Zn2NbVO7 (space group Ima2, no. 46)
functional: PBE+U
maximum spin magnetic moment on a single atom: 0.000 μB

ordered Zr0.75Ti0.25S2 (space group Amm2, no. 38)
functional: PBE
mass per unit volume: 3.960 g/cm3
mean nearest-neighbour distance: 2.515 angstrom
a-axis lattice constant: 4.303 angstrom
cell length b: 8.864 angstrom
c: 12.71 angstrom
mean S-site bond distance (CN = 2): 2.525 angstrom

LuLaTe6, 2D slab, in-plane ε_xx = ε_yy = +1.5%
functional: PBE
remark: doubtful
vacuum work function: 5.10 eV

Ta2O5 (space group Cmmm), +1% biaxial strain in the (001) plane
functional: PBEsol
first-shell Ta bond distance (max.): 2.217 angstrom
out-of-plane strain ε_⊥ for the (001) orientation: -0.108 %

SnZrSe4 (space group I-4, no. 82)
functional: RPBE
calculated direct band gap: 1.179 eV

Y2GeSiO7 (space group Pm, no. 6), under biaxial strain of +2% in the (001) plane, other dimensions fixed
functional: PBE
mean nearest-neighbour distance: 1.792 angstrom
shortest Y–neighbor distance in the first coordination shell: 2.212 angstrom
first-shell Y bond distance (max.): 2.559 angstrom

hexagonal titanium diboride, applied [0001]–[1-100] shear of +3.38%
functional: r2SCAN
frequency of the lowest Γ-point optical mode (negative values denote imaginary frequencies): 486.4 cm⁻¹

K3HI2 (space group P4/mmm, no. 123)
functional: PET-OMat-S+D3(BJ) (machine-learned potential)
volume: 41.5 Å³/atom

TaMoW2 (space group F-43m, no. 216)
functional: PBEsol
remark: without LO-TO splitting
highest-frequency Γ mode without LO–TO splitting: 232 cm⁻¹

AgNO2 (space group Imm2), +2.4% uniaxial strain along [100], other dimensions held
functional: r2SCAN+D4
harmonic mean of the directional hole effective masses: 1.684 m₀
energy difference ΔE with respect to the unstrained lattice: 0.101 meV atom⁻¹
uniaxial tensile stress (negative in compression): 0.738 GPa

Ca2V2O5 (space group Pbam, no. 55), -1.2% uniaxial strain parallel to [100]
functional: PBE
remark: not the ground state
a-axis lattice constant: 5.234 angstrom
cell length b: 10.49 angstrom
c: 3.896 angstrom
mass per unit volume: 4.067 g/cm3
mean nearest-neighbour distance: 2.027 angstrom
shortest O–neighbor distance in the first coordination shell: 1.925 angstrom

cubic niobium carbide
functional: revPBE
single-crystal elastic constant C44: 166.6 GPa
Hill-averaged Poisson ratio: 0.225
speed of sound (longitudinal, polycrystalline): 8.614 km s⁻¹
transverse wave speed c_T in a polycrystalline solid: 5.129 km s⁻¹
elastic Debye temperature θ_D: 750.5 K
experiment: C44 = 150 GPa (rock salt, single crystal), Poisson's ratio = 0.21 (fcc), Debye temperature = 761 K (NaCl type, calorimetric)

ordered Cd0.25Zn0.75Se (space group P-43m, no. 215)
functional: Stillinger-Weber (force field)
volume: 23.9 Å³/atom

W2MoS6, sheet, +2.4% uniaxial strain in its plane, at right angles to a shortest lattice vector, other dimensions held
functional: PBEsol
calculated energy gap: 1.67 eV

La4Co2InGe4 (space group C2/m)
functional: PBE
volume: 22.9 Å³/atom

PbGe (space group P-3m1, no. 164)
functional: r2SCAN
volume: 31.9 Å³/atom

InY2AlN4 (space group P-4m2, no. 115)
functional: PET-OMat-S (machine-learned potential)
frequency of the lowest Γ-point optical mode (negative values denote imaginary frequencies): 101.0 cm⁻¹

B2NP (space group P-6m2, no. 187)
functional: rev-vdW-DF2
mass per unit volume: 2.240 g/cm3
mean nearest-neighbour distance: 1.687 angstrom
a-axis lattice constant: 2.922 angstrom
c: 6.678 angstrom
mean B-site bond distance (CN = 3): 1.687 angstrom

TaRu3 (space group Pm-3m, no. 221), +0.5% uniaxial strain parallel to [110]
functional: vdW-DF-C09
remark: doubtful: the k-mesh, or the interpolation on it, may be too coarse
energy difference ΔE with respect to the unstrained lattice: 0.449 meV atom⁻¹
uniaxial tensile stress (negative in compression): 1.951 GPa

TaNbC2 (space group P4/mmm), +1% biaxial strain in the (110) plane
functional: PET-OMat-S (machine-learned potential)
volume: 11.5 Å³/atom

WSiC2 (space group P3m1, no. 156), P3m1 configuration, 25% heteroatomic pairs
functional: PBE
remark: doubtful: it includes the strain energy of another functional's geometry
energy relative to the ordered P63mc structure: -91.26 meV atom⁻¹

ordered Ga0.75Al0.25N (space group P-43m, no. 215), -1% uniaxial strain parallel to [111]
functional: PET-OMAD-S (machine-learned potential)
volume: 11.1 Å³/atom

BaCaCu2Se4 (space group P4/mmm, no. 123)
functional: PBEsol
density of states within about 0.2 eV of the Fermi energy: 0.311 states/eV per atom

GeGa2Te4 (space group R-3m, no. 166), (0001) biaxial strain, ε = +1.6%
functional: rev-vdW-DF2
a-axis lattice constant: 4.157 angstrom
c: 38.44 angstrom
mass per unit volume: 6.255 g/cm3
mean nearest-neighbour distance: 2.835 angstrom
shortest Ge–neighbor distance in the first coordination shell: 2.929 angstrom
first-shell Ge bond distance (max.): 2.929 angstrom